We ran DFT-LDA on TiMoTe₄ (space group C2/m) (+1% uniaxial strain along [010]) and found that its N(E) within ~0.4 eV of EF is 0.724 states/eV per atom. When PdCo (space group R-3m) (-1.5% biaxial strain in the (0001) plane) is calculated with r2SCAN meta-GGA (remark: not the ground state), the N(E) within ~0.4 eV of EF is 1.222 states/eV per atom and the highest spin moment of any atom is 2.068 μB. In experiments on unstrained PdCo (phase not stated), the ordered moment is 1.97 μB (for Co, neutron diffraction). We ran DFT-LDA on PdNi2Si3 (space group P4mm) and found that its N(E) within ~0.4 eV of EF is 0.278 states/eV per atom. We ran GGA-PBE on Ti3VSi8 (space group Amm2) (-2.4% biaxial strain in the (001) plane) and found that its N(E) within ~0.4 eV of EF is 0.369 states/eV per atom. When Pt₃Fe (space group P4/mmm) (+1.6% uniaxial strain along [100], other dimensions held) is calculated with DFT-LDA, the N(E) within ~0.4 eV of EF is 1.037 states/eV per atom, the highest spin moment of any atom is 3.082 μB and the applied uniaxial stress (σ > 0 for tension) is 5.985 GPa. Experimentally, unstrained Pt3Fe (Cu3Au type, Pm-3m) has an ordered moment of 3.3 μB (for Fe, atomically ordered, neutron diffraction). When TiNb₅CN₅ (space group P3m1) (at 8 GPa) is calculated with revTPSS, the N(E) within ~0.4 eV of EF is 0.414 states/eV per atom. When ordered Pt₂Ge₀.₂₅Si₀.₇₅ (space group Pm) (on the lattice of Ni8GeSi3) is calculated with PW91, the N(E) within ~0.4 eV of EF is 0.273 states/eV per atom. We ran GGA-PBE on ZrCo₆Ge₆ (space group P6/mmm) (+3% biaxial strain in the (0001) plane) and found that its N(E) within ~0.4 eV of EF is 0.790 states/eV per atom, its ΔE vs. the undeformed cell is 20.65 meV atom⁻¹ and its average of the two in-plane principal stresses (tension taken as positive) is 8.090 GPa. When Ta₂Nb₂CrWN₆ (space group P-6) is calculated with revPBE (remark: doubtful), the N(E) within ~0.4 eV of EF is 0.508 states/eV per atom. We ran PW91 on La₄Mn₃RuSi₄ (space group Pmm2) and found that its N(E) within ~0.4 eV of EF is 0.790 states/eV per atom, its spin polarization near EF is -43.29 % and its highest spin moment of any atom is 2.098 μB. When ordered TiSe₀.₅Te₁.₅ (space group P2₁/m) is calculated with optB88-vdW, the N(E) within ~0.4 eV of EF is 0.517 states/eV per atom. We ran GGA-PBE on KCoNiIn9 (space group P-6m2) (+2.4% biaxial strain in the (10-10) plane, other dimensions held) (remark: doubtful: the k-mesh, or the interpolation on it, may be too coarse) and found that its N(E) within ~0.4 eV of EF is 0.360 states/eV per atom. We ran GGA-PBE on W2TiRuO8 (space group Pm) and found that its N(E) within ~0.4 eV of EF is 0.417 states/eV per atom. We ran GGA-PBE on NaLaCu10 (space group P6/mmm) and found that its N(E) within ~0.4 eV of EF is 0.416 states/eV per atom. We ran GGA-PBEsol on VNbO₄ (space group Cmmm) (spins alternating (001) planes) (remark: doubtful) and found that its N(E) within ~0.4 eV of EF is 0.695 states/eV per atom. We ran rVV10 on In₂Al₄N₃Sb₃ (space group P3m1) (at 2 GPa) and found that its N(E) within ~0.4 eV of EF is 0.290 states/eV per atom. We ran DFT-LDA on δ3-molybdenum mononitride (-1.5% biaxial strain in the (0001) plane) and found that its N(E) within ~0.4 eV of EF is 0.423 states/eV per atom. When Co₃Al (space group P-3m1) is calculated with DFT-LDA, the N(E) within ~0.4 eV of EF is 1.097 states/eV per atom and the highest spin moment of any atom is 1.595 μB. When Pb₅Si₆ (space group C2/c) (at 6 GPa) is calculated with GGA-PBE, the N(E) within ~0.4 eV of EF is 0.426 states/eV per atom. We ran SCAN on TaVNbCN₂ (space group Amm2) and found that its N(E) within ~0.4 eV of EF is 0.286 states/eV per atom. When NbTaN2 (space group P-6m2) (-1% biaxial strain in the (0001) plane) is calculated with GGA-PBE, the N(E) within ~0.4 eV of EF is 0.179 states/eV per atom, the ΔE vs. the undeformed cell is 4.976 meV atom⁻¹ and the average of the two in-plane principal stresses (tension taken as positive) is -7.644 GPa. When BiVS₄ (space group P-6m2) (spins ferromagnetic) is calculated with GGA-PBE, the N(E) within ~0.4 eV of EF is 0.685 states/eV per atom, the spin polarization near EF is -10.34 % and the highest spin moment of any atom is 0.650 μB. When HfTa₅C₆ (space group P-3m1) is calculated with GGA-PBE, the N(E) within ~0.4 eV of EF is 0.298 states/eV per atom. We ran GGA-PBE on MnFe₃ (space group C2/m) (+4.5% uniaxial strain along [001]) and found that its N(E) within ~0.4 eV of EF is 1.211 states/eV per atom, its highest spin moment of any atom is 2.025 μB and its applied uniaxial stress (σ > 0 for tension) is 17.12 GPa. We ran PBE+D3(BJ) on SbI₄ (space group Imma) (remark: doubtful) and found that its N(E) within ~0.4 eV of EF is 0.697 states/eV per atom. We ran GGA-PBEsol on InGa₅NSb₅ (space group Pmm2) and found that its N(E) within ~0.4 eV of EF is 0.168 states/eV per atom. We ran DFT-LDA on Ta2WC3 (space group Cmcm) and found that its N(E) within ~0.4 eV of EF is 0.385 states/eV per atom. We ran GGA-PBE on Pd₆Ge₂Si (space group P-62c) and found that its N(E) within ~0.4 eV of EF is 0.237 states/eV per atom and its energy relative to the P-62m ordering with 50% unlike pairs is 31.82 meV atom⁻¹. When Fe₁₃Mn₃ (space group P4/mmm) (-0.75% biaxial strain in the (001) plane) is calculated with GGA-PBEsol, the N(E) within ~0.4 eV of EF is 1.128 states/eV per atom, the spin polarization near EF is 42.19 %, the highest spin moment of any atom is 2.227 μB, the ΔE vs. the undeformed cell is 1.255 meV atom⁻¹ and the average of the two in-plane principal stresses (tension taken as positive) is -2.238 GPa. When MgCo₆Si₆ (space group P6/mmm) is calculated with GGA-PBEsol, the N(E) within ~0.4 eV of EF is 0.470 states/eV per atom. When Al₆Te₇ (space group P2₁/m) (on the lattice of Al6Se7) is calculated with DFT-LDA, the N(E) within ~0.4 eV of EF is 0.228 states/eV per atom. We ran GGA-PBE on Hf₃Nb₂WN₆ (space group Cmmm) (at 20 GPa) and found that its N(E) within ~0.4 eV of EF is 0.397 states/eV per atom.